hafnon (HfSiO4), complex formed by F substituting for O and an O vacancy (F_O–V_O), charge -1, Cs symmetry, atom: the defect's F, with 2 Hf, 1 O and 1 Si as neighbours | PBEsol at r²SCAN's lattice | Einstein frequency along the stiffest axis (all other atoms fixed): 428 cm⁻¹
4H-SiC (0001) bearing a single OH on each uppermost Si atom, ordered monolayer of the silanetriol C2H8O3Si (O-H* + R-Si(OH)3 → O-Si(OH)2R* + H2O, R = ethyl), 3.49 × 10¹⁴ molecules/cm², 2 per cell | rev-vdW-DF2 (remark: not checked against measurements; on the hexagonally stacked one of this polytype's two terraces; the silanes aren't cross-linked) | reaction energy per molecule relative to the uncoated surface and gas-phase molecules (negative = favorable): -0.68 eV | SAM formation energy per area vs the unfunctionalized surface and gas-phase precursor (favorable when negative): -2.4 eV/nm²
clean InP(110) surface, reaction Te (adatom) + P (top layer) → Te (top layer) + P (adatom) (incorporation of an adatom), A = 1.47 nm² per surface cell | HSE06-D3(BJ)//r²SCAN+rVV10 (remark: not checked against measurements) | ΔE of incorporation (negative = energetically favorable): 0.17 eV
Ga2O3 in the amorphous phase, O atom (bonded to 3 Ga at 1.82 to 2.09 Å) (the lower in coupling of 2 such), sample 6, generated by quenching, no defect introduced | HSE06 on r²SCAN geometries (remark: such values missed their lab check; a learned potential made the glass) | C_Q (e²qQ/h) of ¹⁷O: 4.54 MHz
bare InAs(111)B surface in its (2×2) phase, reaction Ga(CH3)3(g) → Ga(CH3)2* + CH3* (dissociative adsorption) at two atoms of one trimer (bare As and bare As), A = 1.92 nm² per surface cell | HSE06-D3(BJ)//r²SCAN+rVV10 (remark: r2SCAN+rVV10 missed its lab check on barriers) | transition-state energy relative to the adsorbed state: 1.59 eV | ETS − E(separated reactants): 0.79 eV | ΔE‡_overall, largest rise from any state to a subsequent one: 1.59 eV
Pb2ZrTiO6 [R3m], Ni on Zr's site | DFT-r2SCAN (remark: this charge state isn't settled) | net atomic charge of Ni from Bader analysis, defect charge state +6: 1.57 e | net atomic charge of Ni from Bader analysis, defect charge state 0: 1.55 e | net atomic charge of Ni from Bader analysis, defect charge state -2: 1.29 e | net atomic charge of Ni from Bader analysis, defect charge state -4: 0.46 e
In-Ga-Zn oxide (amorphous, 1:4:1 metal atomic ratio), In atom (bonded to 6 O at 2.12 to 2.30 Å), sample 8, generated by quenching, no defect introduced | HSE06 on r²SCAN geometries (remark: such values missed their lab check, which had only other elements; a learned potential made the glass) | ¹¹⁵In NQCC (C_Q): -211 MHz
In-Ga-Zn oxide (amorphous, 4:1:1 metal atomic ratio), O atom (bonded to 1 In, 1 Ga and 2 Zn; 3.27 Å from the defect) at an O vacancy (charge 0; the missing O was bonded to 3 In; nearest metals In at 1.7 Å, In at 2.1 Å, In at 2.5 Å, In at 3.1 Å and In at 3.1 Å) | DFT-r2SCAN (remark: such values missed their lab check; a learned potential made the glass; it may ionize in a larger cell) | C_Q (e²qQ/h) of ¹⁷O: 2.12 MHz | quadrupolar asymmetry parameter ηQ: 0.74
alpha-quartz SiO2 [P3221], Zr on Si's site next to a vacancy of Si, in its lowest form at each charge | DD-r²SCAN (remark: depends on the cell's size; not checked against measurements) | pressure coefficient of ε(0/-1) − EV: 35 meV/GPa | linear pressure coefficient of E_CBM − ε(0/-1): 94 meV/GPa
bare α-Al2O3(0001), reaction SiCl4 → SiCl3* + Cl* (dissociative adsorption), in-plane supercell area of 1.37 nm² | r²SCAN+rVV10 (remark: not checked against measurements) | adsorption energy prior to reaction (negative values indicate binding): -0.71 eV | final-state energy referenced to the separated reactants: -1.95 eV | energy of reaction from the separated reactants to the product, minimized over the sites tried: -2.22 eV
AlN(10-10) with 1 ML NH2 atop surface Al and 1 ML H atop surface N (one per site), band of the antisymmetric Al-N stretch of NH bonded to three Al (one mode per cell) at the reacting site after the step N-H* + HfCl4 → N-HfCl3* + HCl, in-plane cell area of 0.9 nm² | HSE06-D3(BJ) (remark: the product may have lower forms; less sure, as it couples to atoms that were held) | harmonic frequency: 706 cm⁻¹
ZrB2 [P6/mmm], In impurity, Δμi ≤ 0 and vacancy E_f ≥ 0 as the only bounds on the rich limits, no limits from other compounds | DFT-r2SCAN (remark: not checked against measurements; may not be converged with the cell's size; this route is in doubt) | activation energy for interstitial diffusion at equilibrium under Zr-rich conditions, referenced to the most stable site: 10.42 eV | activation energy for interstitial diffusion at equilibrium under B-rich conditions, referenced to the most stable site: 12.96 eV
Ni2Si [Pnma], S interstitial (S_i), at 1 bar S2, assuming no compound formation | r²SCAN+rVV10 on rescaled r²SCAN geometries (remark: not checked against measurements; the small cell strains the interstitial, raising its energy) | log10 of the sulfur solubility (atoms per host atom) at 100 °C: -56.3 | log10 of the sulfur solubility (atoms per host atom) at 400 °C: -33.6 | log10 of the sulfur solubility (atoms per host atom) at 800 °C: -22.9
Re [P6_3/mmc], isolated 3.11 nm thick (10-10) slab, 26 atomic layers, Re termination top and bottom, bulk-truncated d12 = 0.80 Å | RPBE on rescaled r²SCAN geometries (remark: not checked against measurements) | energy ΔE above the bulk crystalline phase (T = 0 K): 0.163 eV/atom | excess energy per unit nominal surface area at 0 K: 2.72 J m-2
SiH2Cl2 on MnP-type RhSi(011) (axes b < a < c), Si termination, precovered with 10.1 F per nm², in-plane cell area 1.58 nm² | RPBE//rev-vdW-DF2 (remark: the same calculation in rev-vdW-DF2 missed its lab check on clean surfaces; the surface itself rearranges; the layer rearranges into a lower form than its reference; the layer has a lower arrangement that the search missed; may include a further rebuilding of the surface) | adsorption energy (negative values indicate binding): 0.35 eV
Si2H6(ads) on clean Al(111), undissociated, 0.91 molecules/nm² | r²SCAN+rVV10 | surface deformation energy: 0.00 eV | adsorbate preparation energy: 0.02 eV | interaction term of the adsorption energy, with adsorbate and surface in their deformed geometries: -0.31 eV | nonlocal dispersion contribution to the adsorption energy: -0.20 eV